oxygen interstitial near the heterointerface of an amorphous Al2O3 film on amorphous InGaZnO4, depth of 4.4 Å in amorphous InGaZnO4 from interface 1, 2 O neighbor(s) in charge state +2, 2 Ga and 1 Zn neighbor(s) in charge state -2, E_F = E_VBM of a-InGaZnO4, referenced to molecular O2; HISS (remark: one site in one model; its depth differs with its charge; not checked against measurements); formation energy, charge state +1 -0.70 eV
atomic H adsorbed on Si-terminated MnP-type RhSi(011) (axes b < a < c) precovered with 4.4 CH2CHCH2 per nm², periodic surface cell of 1.58 square nanometres; optB88-vdW//rev-vdW-DF2 (remark: the same calculation in rev-vdW-DF2 missed its lab check on clean surfaces); formation energy E_f with respect to gaseous H2 -0.35 eV; ΔΔE_ads vs. clean surface (positive = weaker binding) -0.03 eV
F on O's site in amorphous In-Ga-Zn oxide (In:Ga:Zn = 1:1:2), at an O site originally bonded to Ga at 1.82 Å, Zn at 1.96 Å, Zn at 1.97 Å, Fermi level at the conduction band minimum, against ½F2 and ½O2; HSE06 hybrid DFT (remark: a learned potential made the glass; not checked against measurements; one site in one model; includes a lasting rearrangement of the glass); formation energy of the defect in the -1 charge state 1.15 eV
BHF/Ir(100) adsorption system; rev-vdW-DF2 (remark: this method missed its lab check; some starts fell apart, so it may be short-lived); energy of formation from BH3(g), HF(g) and H2(g) -2.60 eV
SiH3SiH2SiH2 adsorbed on silicon-terminated PtSi(011) (lattice axes b < a < c) with a precoverage of 6.3 Cl per nm², periodic surface cell of 1.58 square nanometres; rev-vdW-DF2 (remark: this method missed its lab check on clean surfaces); ΔE_f [SiH4(g)/H2(g) reference] -0.01 eV; ΔΔE_ads vs. clean surface (positive = weaker binding) 1.05 eV
interstitial oxygen near the interface of a HfO2/SiO2 stack on Si0.5Ge0.5(001) strained to the Si lattice, 0.1 Å into the amorphous SiO2 from interface 1, the upper (001) face of Si0.5Ge0.5 against SiO2, bonded to 2 Si at charge 0, bonded to 2 Si at charge -2, Fermi level at the VBM of Si0.5Ge0.5, against O2 molecules; HSE06 hybrid DFT (remark: one site in one model; the defect moves or rebonds away from this site; not checked against measurements); formation energy, charge state -2 -1.04 eV
SiH2CH3 adsorbate on a tetragonal MoSi2(112) slab with Si termination and a pre-existing I adlayer of 5.6 atoms nm⁻², periodic surface cell of 1.24 square nanometres; rev-vdW-DF2 (remark: this method missed its lab check on clean surfaces; the layer rearranges into a higher form than its reference, and a lower one may exist; the search may have missed a lower arrangement of the layer); energy of formation from CH4(g), SiH4(g) and H2(g) 0.27 eV; ΔΔE_ads vs. clean surface (positive = weaker binding) 0.90 eV
additional H adatom on Al/Ni-terminated NiAl(110) already covered with 12.8 H per nm², periodic surface cell of 0.94 square nanometres; optB88-vdW//rev-vdW-DF2 (remark: the same calculation in rev-vdW-DF2 missed its lab check on clean surfaces); formation energy E_f with respect to gaseous H2 -0.01 eV; ΔΔE_ads vs. clean surface (positive = weaker binding) 0.24 eV
interstitial oxygen in amorphous indium gallium oxide (In:Ga = 1:5), site hosting a peroxo group at defect charge 0, each O bound to two Ga (2.00, 2.09 Å for one and 1.87, 1.99 Å for the other), Fermi level at the bottom of the conduction band, with respect to 1/2 O2; HSE06 hybrid DFT (remark: a learned potential made the glass; not checked against measurements, and a related check on crystals missed; a single hole may be bound too weakly; one site in one model); formation energy of the defect in the -1 charge state 0.35 eV
interstitial F in amorphous Ga-Zn oxide (Ga:Zn = 1:1), mean over sites, Fermi level at the conduction band minimum, against ½F2; HSE06 hybrid DFT (remark: a learned potential made the glass; not checked against measurements); formation energy of the defect in the -1 charge state -3.65 eV
interstitial O in amorphous InGaZnO4 of low density (5.53 g/cm³), at a site where it rests at charge 0 as a peroxide ion, with O bonded to Ga at 1.94 Å, In at 2.19 Å, and O bonded to Ga at 2.02 Å, In at 2.14 Å, Fermi level at the conduction band minimum, against ½O2; DD-PBE0 (remark: a learned potential made the glass; not checked against measurements, and a related check on crystals missed; a single hole may be bound too weakly; one site in one model); formation energy of the defect in the -1 charge state -0.11 eV
SiF2I adsorbed on Ti5Si3(0001) exposing both Si and Ti atoms; optB88-vdW//rev-vdW-DF2 (remark: the same calculation in rev-vdW-DF2 missed its lab check; the program warned about an electronic state; some starts fell apart, so it may be short-lived); formation energy with HF(g), SiH4(g), HI(g) and H2(g) as reference species -5.47 eV
Si vacancy near the interface of ZrO2/SiO2 on (001)-oriented Si, interface 1, upper Si (001) face/SiO2, 7.2 Å on the Si side, 4 Si coordination at the site, E_F = E_V of Si, vs. Si; HISS (remark: one site in one model; the defect moves or rebonds away from this site; not checked against measurements); formation energy, charge state -1 5.49 eV
self-trapped holes (a peroxide at charge +2) in amorphous Ga-Zn oxide (Ga:Zn = 5:1), within a few Å of an O site at E_V, original Ga–O bond distances 1.82/1.86/1.92 Å, E_F = E_C, relative to the defect-free film; HSE06 (relaxed in HSE06) (remark: a learned potential made the glass; not checked against measurements, and a related check on crystals missed; one site in one model); formation energy of the defect in the +2 charge state 5.29 eV
gallium interstitial near the heterointerface of an amorphous Al2O3 film on amorphous InGaZn4O7, 4.7 Å into the amorphous Al2O3 from interface 1, bonded to 5 O at charge +3, bonded to 1 Al + 2 O at charge +1, Fermi level at the VBM of amorphous InGaZn4O7, against α-Ga; HSE06 hybrid DFT (remark: one site in one model; not converged with the cell's size; a hybrid's energy for a metal is a doubtful reference; not checked against measurements); formation energy, charge state +3 -7.34 eV; formation energy, charge state +2 -3.76 eV
SiH2Cl adsorbed on the Si-terminated TaSi2(10-12) surface pre-covered by 6.5 I nm⁻², periodic surface cell of 1.53 square nanometres; RPBE//rev-vdW-DF2 (remark: the same calculation in rev-vdW-DF2 missed its lab check on clean surfaces; an adsorbed state may be short-lived; the search may have missed a lower arrangement of the layer); energy of formation from SiH4(g), HCl(g) and H2(g) 1.11 eV; ΔΔE_ads vs. clean surface (positive = weaker binding) 2.10 eV
Al(CH3)2 adsorbed on Al-terminated γ-TiAl(110) precovered with 10.2 CH3 per nm², periodic surface cell of 1.37 square nanometres; optB88-vdW//rev-vdW-DF2 (remark: the same calculation in rev-vdW-DF2 missed its lab check on clean surfaces; the surface itself rearranges; a bond is so stretched that an adsorbate may be little more than its pieces; the layer rearranges into a higher form than its reference, and a lower one may exist; an adsorbed state may be short-lived; the layer has a lower arrangement that the search missed; may include a further rebuilding of the surface); formation energy, ΔE_form, using solid Al, CH4 gas and H2 gas as references 1.90 eV; ΔΔE_ads vs. clean surface (positive = weaker binding) 1.48 eV
Ti(cyclo[CCHCHCHCH])(N(CH3)2)3 adsorbed on Si/Ti-terminated C54-TiSi2(131) (axes a < b < c); rev-vdW-DF2 (remark: this method missed its lab check; an adsorbate's ring lies on the surface, and has nearly left its metal; some starts fell apart, so it may be short-lived); energy of formation from Ti(s), CH4(g), NH3(g) and H2(g) 6.88 eV
atomic O adsorbed on Ru/Si-terminated CsCl-type RuSi(110) precovered with 12.3 O per nm², periodic surface cell of 0.97 square nanometres; r2SCAN+rVV10//rev-vdW-DF2 (remark: the same calculation in rev-vdW-DF2 missed its lab check on clean surfaces; the surface itself rearranges; the layer rearranges into a higher form than its reference, and a lower one may exist; the layer has a lower arrangement that the search missed; the search may have missed a lower arrangement of the layer; may include a further rebuilding of the surface); ΔE_f [H2O(g)/H2(g) reference] -0.73 eV; ΔΔE_ads vs. clean surface (positive = weaker binding) -0.42 eV
Pt on Si's site near the interface of pseudomorphic Si0.75Ge0.25 on Si(001), 1.9 Å into the Si from interface 1, at a site bonded to 4 Si, Fermi level at the VBM of Si0.75Ge0.25, against fcc Pt and Si; HSE06 hybrid DFT (remark: one site in one model; a hybrid's energy for a metal is a doubtful reference; not checked against measurements); formation energy, charge state +2 0.54 eV; formation energy, charge state +1 0.36 eV; formation energy, charge state 0 0.38 eV; formation energy, charge state -1 1.01 eV; formation energy, charge state -2 1.99 eV
S on C's site near the interface of SiO2 on the polar faces of 4H-SiC, 1.2 Å into the 4H-SiC from interface 1, the Si face, (0001), of 4H-SiC against SiO2, at a site bonded to 4 Si, Fermi level at the VBM of 4H-SiC, against orthorhombic S8 and graphite; r2SCAN meta-GGA (remark: one site in one model; not checked against measurements); formation energy, charge state +2 -0.67 eV; formation energy, charge state +1 1.41 eV; formation energy, charge state 0 3.56 eV
Hf(N(CH3)2)2(NH2)Cp adsorbed on Hf/N-terminated HfN(100); optB88-vdW//rev-vdW-DF2 (remark: the same calculation in rev-vdW-DF2 missed its lab check); energy of formation from Hf(s), CH4(g), NH3(g) and H2(g) 3.23 eV
Ga on Hf's site near the interface of amorphous HfO2 on amorphous In3GaZn2O8, 1.9 Å into the amorphous HfO2 from interface 1, at a site bonded to 8 O, Fermi level at the VBM of amorphous In3GaZn2O8, against α-Ga and hcp Hf; HSE06 hybrid DFT (remark: one site in one model; includes a wider rearrangement of the stack; not converged with the cell's size; a hybrid's energy for a metal is a doubtful reference; not checked against measurements); formation energy, charge state +1 5.41 eV
Ga at the Si site near the Si3N4-on-GaN polar-face interfaces, 2.6 Å into the amorphous Si3N4 from interface 1, the Ga face, (0001), of GaN against Si3N4, at a site bonded to 4 N, Fermi level at the VBM of GaN, against α-Ga and Si; HSE06 hybrid DFT (remark: one site in one model; the defect moves or rebonds away from this site; a hybrid's energy for a metal is a doubtful reference; not checked against measurements); formation energy, charge state 0 3.86 eV; formation energy, charge state -1 4.68 eV